Simulation summary

| compound | system | functional | net charge of the reacting Si atom from Bader analysis of the transition state [e] | net charge of the reacting C atom from Bader analysis of the transition state [e] |
|---|---|---|---|---|
| hydroxylated α-cristobalite SiO2(101) with 4.9 single silanols per nm² | reaction O-SiHMe(OEt)* + O3 → O-SiH(OEt)(OOOMe)* (oxidant's insertion; following O-H* + SiHMe(OEt)2 → O-SiHMe(OEt)* + EtOH; the grafted Si is bonded to one O of the surface), surface supercell of 1.63 nm² | r2SCAN+rVV10 | 3.09 | -0.35 |